1. monoclinic Ca3MgPSbI2 (Pm, monoclinic): DFT-r2SCAN ⟨d_NN⟩ (Sb site, 6-fold coordination) 3.022 Å
2. monoclinic SrCa4CdSe6 (C2/m, monoclinic), (010)-plane biaxial strain: -1.2%: r2SCAN+SOC energy difference ΔE with respect to the unstrained lattice 2.510 meV/atom, average of the two in-plane principal stresses (tension taken as positive) -1.288 GPa
3. Ca2GeI6 (R-3m): PET-OMAD-S+D3(BJ) (machine-learned potential) (remark: without LO-TO splitting) highest Γ-point phonon frequency 244 1/cm
4. tetragonal Y4FeRuNi2 (I4/mmm, tetragonal): DFT-PBEsol isotropic aggregate V_P 4.795 km s⁻¹, shear sound speed (polycrystalline) 2.530 km s⁻¹, θ_D from elastic constants 318.8 K
5. MnSnTaS6 (P3m1): LDA (VWN) net magnetization 0.33 μ_B/atom
6. trigonal LaYCu2Ge2 (P-3m1, trigonal): optB86b-vdW near-Fermi-level density of states (DOS, window half-width ≈ 0.2 eV) 0.327 states/eV per atom
7. triclinic LiCuAl2SeTe3 (P1, triclinic): DFT-PBEsol volume per atom 26.3 Å3/atom
8. cubic NaCaCdAs (F-43m, cubic): DFT-PBEsol (remark: without LO-TO splitting) highest Γ-point phonon frequency 182 1/cm
9. trigonal ordered Rb0.5Li2.5Bi (P3m1, trigonal): optB88-vdW Hill-averaged shear modulus G_H 9.13 GPa, isotropic Young's modulus in the Voigt–Reuss–Hill (VRH) scheme 23.35 GPa, c11 45.89 GPa, c12 12.22 GPa, c13 3.83 GPa, c33 31.30 GPa
10. cubic Ba2AlNbO6 (Fm-3m, cubic), at 6 gigapascals: DFT-PBEsol minimum optical phonon frequency ω_min at the Γ point (imaginary modes negative) 142.1 1/cm, mean high-frequency relative permittivity 4.962, orientationally averaged refractive index in the long-wavelength limit 2.228, birefringence (n_e − n_o) 0.000
11. wurtzite-kesterite Ag2ZnSiS4, (010)-plane biaxial strain: +1.5%: DFT-PBEsol ε_s 9.5
12. rhombohedral LiAuH2 (R-3m, rhombohedral): mBEEF calculated energy gap 0.68 eV
13. orthorhombic ordered Mg0.25Cd0.75O (Pmmm, orthorhombic): DFT-r2SCAN minimum optical phonon frequency ω_min at the Γ point (imaginary modes negative) 13.72 1/cm
14. trigonal BeCd2Se3 (P3m1, trigonal): DFT-PBEsol enthalpy of formation -0.54 eV per atom
15. Zr2ZnAl (Cmmm): DFT-PBEsol (remark: without LO-TO splitting) highest Γ-point phonon frequency 321 1/cm
16. tetragonal TiRuSi (I4mm, tetragonal): HISS near-Fermi-level density of states (DOS, window half-width ≈ 0.2 eV) 0.366 states/eV per atom, Fermi velocity averaged over the Fermi surface 3.888 10⁵ m/s
17. PbBrI (R-3m), +2% biaxial strain in the (0001) plane: r2SCAN+D3(BJ) volume per atom 39.7 Å3/atom
18. tetragonal Y6ZnAg (I4/mmm, tetragonal): optB86b-vdW near-Fermi-level density of states (DOS, window half-width ≈ 0.4 eV) 1.310 states/eV per atom, ΔE_mix vs. P4/mmm Y3Zn and P4/mmm Y3Ag 1.111 meV/atom
19. monoclinic BaSr2Zn3O6 (C2, monoclinic): DFT-PBEsol minimum optical phonon frequency ω_min at the Γ point (imaginary modes negative) 63.41 1/cm, mean high-frequency relative permittivity 4.099, orientationally averaged refractive index in the long-wavelength limit 2.025
20. orthorhombic Ti2Zn3Ga (Pmm2, orthorhombic): optB88-vdW near-Fermi-level density of states (DOS, window half-width ≈ 0.2 eV) 0.649 states/eV per atom
21. cubic Sc3GaO (Pm-3m, cubic): BEEF-vdW volume per atom 16.7 Å3/atom
22. trigonal La2AgIn3 (P3m1, trigonal), at 1.5 gigapascals: DFT-PBEsol volume per atom 26.0 Å3/atom
23. trigonal YScInN3 (P3m1, trigonal), (10-10) plane strained biaxially by -2.25%, remaining dimensions unchanged: DFT-HSE06 calculated energy gap 2.14 eV
24. tetragonal NiCu2Zn3 (P4/mmm, tetragonal): BEEF-vdW near-Fermi-level density of states (DOS, window half-width ≈ 0.2 eV) 0.374 states/eV per atom